Computed values

formula; functional; remark; dissociation energy at 0 K [eV]
gas-phase dissociation SnEt4 → SnEt3 + C2H5; B2GP-PLYP-D3(BJ)//ωB97X-D3(BJ); not checked against measurements; 2.73